Relaxed structures from a DFT study of N on O's site in La2O3 (P-3m1); at a 4-fold site of O

They can include metastable forms, forms that only their symmetry keeps from distorting, and reference structures, such as a clean host or a free molecule. Many lattices were held, and may come from another functional. Learned potentials proposed many of the starting structures, and made any amorphous part.

A supercell with the defect (28 La, 1 N and 41 O atoms, charge +4, net moment 1 μB), relaxed in r2SCAN:
70
Lattice="9.8381 -3.408 0 1.9676 -10.224 -6.127 -1.9676 10.224 -6.127" pbc="T T T"
La 5.889 -1.158 -10.757
La 7.89 -4.555 -10.7
La 1.977 -1.236 -10.663
La -0.14 2.345 -10.608
O 1.913 1.153 -10.243
O 3.947 -2.337 -10.087
O 5.927 1.123 -10.07
O 9.829 -5.731 -10.04
O 7.847 -2.29 -10.041
O 9.825 -8.029 -8.3
O 3.964 -4.576 -8.337
O 5.909 -1.148 -8.297
O -0.029 2.325 -8.271
O 7.868 2.287 -8.292
O 7.911 -4.527 -8.215
O 1.949 -1.17 -8.212
O 3.943 2.288 -8.23
La 9.799 -5.783 -7.687
La 1.994 -5.687 -7.672
La 3.985 -2.321 -7.686
La 1.934 1.147 -7.704
La 5.94 1.099 -7.683
La 3.979 4.625 -7.692
La 7.857 -9.149 -7.633
La 5.919 -5.602 -7.563
La 7.85 -2.253 -7.589
La -0.021 4.6 -7.605
La 3.746 -8.988 -6.907
O -0.031 7.145 -6.356
O 7.662 -6.993 -6.309
O 4.017 -6.749 -6.166
O 5.886 -3.469 -6.2
O 5.94 3.466 -6.158
O 7.835 6.706 -6.166
O 3.934 6.801 -6.151
O 5.885 -10.231 -6.134
O 9.806 -10.244 -6.131
O 1.976 -3.46 -6.125
O 3.912 0.016 -6.12
O 7.892 0.009 -6.078
O 0.167 0.156 -5.979
O 1.985 3.236 -5.973
La 1.985 -1.283 -4.998
La 4.056 2.313 -4.98
La 9.855 -7.969 -4.619
La 3.943 -4.546 -4.588
La 7.918 -4.468 -4.609
La 5.858 -1.107 -4.608
La 7.841 2.225 -4.612
La -0.004 2.294 -4.612
La 2.076 5.598 -4.593
La 5.974 -7.92 -4.529
O 9.898 -5.671 -4.003
O 5.957 -5.641 -3.961
O 3.874 -2.279 -3.951
O 7.86 -2.232 -3.982
O 5.862 1.183 -3.957
O 0.024 4.586 -4.021
O 1.954 -5.649 -3.912
O 4.01 4.409 -3.874
N 2.512 0.747 -3.347
O 3.355 1.559 -2.655
O 2.166 -0.373 -2.63
O 7.895 -4.506 -2.231
O 5.902 -1.148 -2.19
O 0.113 2.223 -2.154
O 3.937 -4.545 -2.117
La 9.792 -5.683 -1.527
La 3.955 -2.257 -1.511
La 7.882 -2.254 -1.524

A supercell with the defect (28 La, 1 N and 41 O atoms, charge +4, net moment 1 μB), relaxed in HSE06:
70
Lattice="9.8381 -3.408 0 1.9676 -10.224 -6.127 -1.9676 10.224 -6.127" pbc="T T T"
La 7.89 -4.554 -10.688
La 1.983 -1.231 -10.675
La 5.882 -1.153 -10.75
La -0.145 2.338 -10.597
O 1.903 1.154 -10.258
O 9.831 -5.736 -10.056
O 3.944 -2.337 -10.084
O 5.921 1.128 -10.069
O 7.839 -2.291 -10.039
O 9.831 -8.029 -8.302
O 3.964 -4.568 -8.326
O 5.906 -1.142 -8.3
O -0.03 2.324 -8.269
O 7.86 2.274 -8.286
O 7.931 -4.52 -8.215
O 1.947 -1.166 -8.23
O 3.932 2.287 -8.247
La 9.812 -5.785 -7.713
La 2.001 -5.687 -7.684
La 3.98 -2.312 -7.695
La 1.935 1.143 -7.701
La 5.917 1.102 -7.694
La 3.971 4.62 -7.702
La 7.868 -9.155 -7.626
La 7.838 -2.25 -7.601
La -0.032 4.595 -7.624
La 5.931 -5.578 -7.547
La 3.734 -8.982 -6.921
O -0.04 7.209 -6.399
O 7.624 -7.015 -6.333
O 4.011 -6.758 -6.177
O 5.9 -3.465 -6.216
O 5.92 3.455 -6.16
O 7.827 6.726 -6.179
O 5.885 -10.233 -6.121
O 9.797 -10.245 -6.124
O 1.964 -3.44 -6.118
O 3.906 0.023 -6.13
O 7.91 0.004 -6.062
O 3.915 6.785 -6.146
O 0.198 0.165 -5.955
O 2.002 3.218 -5.95
La 1.978 -1.286 -4.978
La 4.053 2.314 -4.958
La 9.853 -7.972 -4.602
La 3.937 -4.548 -4.578
La 7.918 -4.462 -4.583
La 5.855 -1.108 -4.588
La 7.834 2.212 -4.595
La -0.021 2.307 -4.624
La 2.094 5.593 -4.567
La 5.966 -7.923 -4.536
O 9.885 -5.677 -3.985
O 5.952 -5.637 -3.967
O 3.882 -2.291 -3.95
O 7.855 -2.236 -3.977
O 0.029 4.6 -4.024
O 1.947 -5.652 -3.913
O 5.868 1.175 -3.948
O 4.019 4.418 -3.856
N 2.543 0.729 -3.344
O 3.35 1.549 -2.653
O 2.185 -0.363 -2.631
O 7.88 -4.504 -2.225
O 5.905 -1.153 -2.187
O 0.102 2.235 -2.164
O 3.927 -4.559 -2.121
La 9.767 -5.699 -1.513
La 3.962 -2.27 -1.51
La 7.884 -2.253 -1.531

A supercell with the defect (28 La, 1 N and 41 O atoms, charge +4, net moment 1 μB), relaxed in PBEsol:
70
Lattice="9.8381 -3.408 0 1.9676 -10.224 -6.127 -1.9676 10.224 -6.127" pbc="T T T"
La 7.893 -4.561 -10.689
La 1.988 -1.227 -10.675
La 5.88 -1.144 -10.748
La -0.144 2.334 -10.605
O 1.902 1.154 -10.246
O 9.835 -5.735 -10.054
O 3.947 -2.338 -10.075
O 5.918 1.134 -10.06
O 7.835 -2.293 -10.041
O 9.832 -8.028 -8.308
O 3.965 -4.568 -8.327
O 5.905 -1.136 -8.296
O -0.034 2.322 -8.28
O 3.93 2.289 -8.251
O 7.86 2.277 -8.29
O 7.93 -4.524 -8.23
O 1.951 -1.166 -8.233
La 9.814 -5.785 -7.709
La 2.001 -5.685 -7.678
La 3.981 -2.315 -7.692
La 1.931 1.144 -7.701
La 5.916 1.112 -7.692
La 3.97 4.622 -7.704
La 7.87 -9.153 -7.623
La 7.837 -2.254 -7.605
La -0.031 4.594 -7.627
La 5.933 -5.578 -7.547
La 3.733 -8.982 -6.933
O -0.033 7.196 -6.397
O 7.638 -7.011 -6.331
O 4.01 -6.755 -6.18
O 5.908 -3.472 -6.234
O 5.921 3.457 -6.16
O 7.829 6.72 -6.179
O 3.901 6.799 -6.173
O 5.89 -10.233 -6.104
O 9.774 -10.239 -6.126
O 1.964 -3.442 -6.116
O 3.895 0.034 -6.118
O 7.925 0.002 -6.052
O 0.191 0.167 -5.96
O 1.993 3.222 -5.953
La 1.983 -1.278 -4.979
La 4.05 2.31 -4.962
La 9.852 -7.966 -4.604
La 3.934 -4.548 -4.583
La 7.923 -4.464 -4.583
La 5.861 -1.104 -4.592
La 7.84 2.21 -4.595
La -0.02 2.305 -4.622
La 2.088 5.593 -4.567
La 5.961 -7.923 -4.54
O 9.89 -5.672 -3.981
O 5.953 -5.635 -3.967
O 3.891 -2.29 -3.961
O 7.856 -2.237 -3.968
O 5.871 1.175 -3.955
O 0.032 4.593 -4.005
O 1.944 -5.654 -3.914
O 4.015 4.421 -3.862
N 2.515 0.742 -3.327
O 2.201 -0.392 -2.624
O 3.384 1.536 -2.65
O 7.883 -4.506 -2.226
O 5.902 -1.146 -2.198
O 3.926 -4.558 -2.138
O 0.093 2.236 -2.15
La 9.774 -5.695 -1.509
La 3.967 -2.275 -1.509
La 7.874 -2.253 -1.526

A supercell with the defect (28 La, 1 N and 41 O atoms, charge +4, net moment 1 μB), relaxed in RPBE:
70
Lattice="9.8381 -3.408 0 1.9676 -10.224 -6.127 -1.9676 10.224 -6.127" pbc="T T T"
La 5.891 -1.16 -10.759
La 7.891 -4.556 -10.7
La 1.978 -1.236 -10.664
La -0.138 2.343 -10.604
O 1.914 1.151 -10.233
O 3.947 -2.341 -10.094
O 5.928 1.122 -10.076
O 9.831 -5.735 -10.043
O 7.847 -2.292 -10.04
O 9.828 -8.032 -8.295
O 3.966 -4.58 -8.337
O 5.907 -1.149 -8.299
O -0.027 2.325 -8.263
O 7.87 2.288 -8.294
O 7.919 -4.524 -8.207
O 1.951 -1.171 -8.212
O 3.943 2.288 -8.229
La 9.801 -5.785 -7.689
La 1.996 -5.688 -7.67
La 3.987 -2.326 -7.689
La 1.936 1.145 -7.702
La 5.944 1.097 -7.686
La 3.985 4.626 -7.693
La 7.857 -9.148 -7.625
La 5.924 -5.604 -7.561
La 7.848 -2.25 -7.584
La -0.023 4.599 -7.601
La 3.746 -8.987 -6.912
O -0.033 7.16 -6.37
O 7.649 -7.002 -6.323
O 4.018 -6.751 -6.166
O 5.884 -3.466 -6.201
O 5.944 3.468 -6.16
O 7.836 6.708 -6.166
O 5.882 -10.23 -6.139
O 9.808 -10.246 -6.128
O 1.981 -3.465 -6.124
O 3.915 0.012 -6.112
O 7.879 0.019 -6.09
O 3.938 6.794 -6.145
O 0.174 0.159 -5.972
O 1.989 3.232 -5.964
La 1.986 -1.284 -5
La 4.058 2.314 -4.986
La 9.859 -7.971 -4.62
La 3.945 -4.545 -4.586
La 7.922 -4.464 -4.609
La 5.855 -1.106 -4.604
La 7.839 2.219 -4.609
La 0.011 2.287 -4.605
La 2.083 5.591 -4.593
La 5.973 -7.921 -4.529
O 9.893 -5.675 -4.01
O 5.961 -5.64 -3.965
O 7.862 -2.227 -3.987
O 0.026 4.586 -4.03
O 1.958 -5.651 -3.911
O 3.873 -2.284 -3.945
O 5.861 1.184 -3.949
O 4.017 4.408 -3.871
N 2.47 0.77 -3.355
O 3.338 1.582 -2.669
O 2.149 -0.373 -2.639
O 7.898 -4.501 -2.231
O 5.903 -1.151 -2.183
O 0.107 2.229 -2.151
O 3.938 -4.551 -2.108
La 9.793 -5.684 -1.525
La 3.955 -2.261 -1.505
La 7.884 -2.25 -1.521
